{"compound": "Ni₂InAlO₅", "space_group": "C2/m", "method": "r2SCAN+U", "calculated density [g/cm³]": 5.90}
{"compound": "CeFeAl₃Si", "space_group": "Cmcm", "system": "spin-paired calculation", "method": "r2SCAN meta-GGA", "calculated density [g/cm³]": 4.98, "crystal binding energy relative to isolated atoms [eV atom⁻¹]": 4.33, "total density of states (TDOS) at E_F [per eV per atom]": 0.718}
{"compound": "Lu3O4", "space_group": "C2/c", "method": "r2SCAN meta-GGA", "calculated density [g/cm³]": 9.42, "signed distance to the hull of all other phases (positive above) [meV atom⁻¹]": 52, "crystal binding energy relative to isolated atoms [eV atom⁻¹]": 7.10}
{"compound": "CdAlGeAs3", "space_group": "C2", "method": "r2SCAN+rVV10", "calculated density [g/cm³]": 5.01, "signed distance to the hull of all other phases (positive above) [meV atom⁻¹]": 22, "crystal binding energy relative to isolated atoms [eV atom⁻¹]": 3.32}
{"compound": "YScF6", "space_group": "P21/m", "method": "r2SCAN meta-GGA", "calculated density [g/cm³]": 4.48, "signed distance to the hull of all other phases (positive above) [meV atom⁻¹]": 35, "crystal binding energy relative to isolated atoms [eV atom⁻¹]": 6.01}
{"compound": "SrI₂", "space_group": "Pnma", "method": "r2SCAN meta-GGA", "calculated density [g/cm³]": 4.30, "signed distance to the hull of all other phases (positive above) [meV atom⁻¹]": -693, "crystal binding energy relative to isolated atoms [eV atom⁻¹]": 3.39, "measured": "SrI2 (Pbca): density 4.55 g/cm³, cohesive energy 3.26 eV per atom"}
{"compound": "PbF2", "space_group": "Fm-3m", "method": "r2SCAN meta-GGA", "calculated density [g/cm³]": 7.84, "signed distance to the hull of all other phases (positive above) [meV atom⁻¹]": -196, "crystal binding energy relative to isolated atoms [eV atom⁻¹]": 4.08, "measured": "density 7.79 g/cm³ (fluorite, single crystal, 300 K, X-ray density); PbF2 (PbCl2 type, Pnma): cohesive energy 244.2 kcal/mol"}
{"compound": "Mn₂PdBi₂", "space_group": "I4/mmm", "method": "r2SCAN+rVV10", "calculated density [g/cm³]": 9.77, "signed distance to the hull of all other phases (positive above) [meV atom⁻¹]": 97, "crystal binding energy relative to isolated atoms [eV atom⁻¹]": 3.43, "total density of states (TDOS) at E_F [per eV per atom]": 0.43}
{"compound": "SrTaCu₂As₃", "space_group": "Pnna", "method": "r2SCAN meta-GGA", "calculated density [g/cm³]": 6.88, "signed distance to the hull of all other phases (positive above) [meV atom⁻¹]": 79, "crystal binding energy relative to isolated atoms [eV atom⁻¹]": 4.29, "total density of states (TDOS) at E_F [per eV per atom]": 0.10}
{"compound": "GeWO₅", "space_group": "P1̄", "method": "r2SCAN+rVV10", "calculated density [g/cm³]": 7.57, "signed distance to the hull of all other phases (positive above) [meV atom⁻¹]": 48, "crystal binding energy relative to isolated atoms [eV atom⁻¹]": 5.92}
{"compound": "W₂MoN₅", "space_group": "Cm", "method": "r2SCAN meta-GGA", "calculated density [g/cm³]": 10.77, "crystal binding energy relative to isolated atoms [eV atom⁻¹]": 6.19, "total density of states (TDOS) at E_F [per eV per atom]": 0.01}
{"compound": "ZrSnGeO6", "space_group": "Pca21", "method": "r2SCAN+U+rVV10", "calculated density [g/cm³]": 6.42}
{"compound": "NaAsSe₂", "space_group": "Pc", "method": "r2SCAN+rVV10", "calculated density [g/cm³]": 4.14, "signed distance to the hull of all other phases (positive above) [meV atom⁻¹]": -29, "crystal binding energy relative to isolated atoms [eV atom⁻¹]": 3.04}
{"compound": "AlZr2Se6", "space_group": "R-3m", "method": "r2SCAN+rVV10", "calculated density [g/cm³]": 5.04, "signed distance to the hull of all other phases (positive above) [meV atom⁻¹]": 119, "crystal binding energy relative to isolated atoms [eV atom⁻¹]": 4.76, "total density of states (TDOS) at E_F [per eV per atom]": 0.30}
{"compound": "Y₂MgRuO₆", "space_group": "P2₁/m", "method": "r2SCAN meta-GGA", "calculated density [g/cm³]": 5.48, "crystal binding energy relative to isolated atoms [eV atom⁻¹]": 6.20}
{"compound": "MgTeO4", "space_group": "P21/c", "method": "r2SCAN+rVV10", "calculated density [g/cm³]": 5.41, "signed distance to the hull of all other phases (positive above) [meV atom⁻¹]": -54, "crystal binding energy relative to isolated atoms [eV atom⁻¹]": 4.46}